Computed values

According to r²SCAN, Be on In's site next to a vacancy of P in zinc-blende InP [F-43m] (charge 0) (remark: such values missed their lab check, which had only other elements; one k-point can split like atoms by about 0.3 eV) has an initial-state chemical shift of the P 2p binding energy with respect to the defect-free host, averaged over 3 atoms located 2.8 Å from the center of the defect of -0.15 eV, an initial-state chemical shift of the In 3d binding energy with respect to the defect-free host, averaged over 2 atoms located 3.1 Å from the center of the defect of 0.42 eV, a defect-induced change in the 3d binding energy of one indium atom 3.6 Å from the center of the defect (initial-state model, relative to the perfect crystal) of 0.67 eV, an initial-state chemical shift of the In 3d binding energy with respect to the defect-free host, averaged over 2 atoms located 4.1 Å from the center of the defect of 0.01 eV, an initial-state chemical shift of the P 2p binding energy with respect to the defect-free host, averaged over 2 atoms located 4.2 Å from the center of the defect of 0.08 eV and an initial-state ΔE_B(P 2p) w.r.t. perfect crystal (avg. of 2 atoms at r = 4.4 Å from defect center, lower-valued of 2 site types at this r) of -0.06 eV.